{"formula": "rhombohedral K₇TbTe₂", "sg": "R3̄m", "xc": "r2SCAN+rVV10", "remark": "4f moments left out", "net magnetic moment μ [μ_B/atom]": 0.00}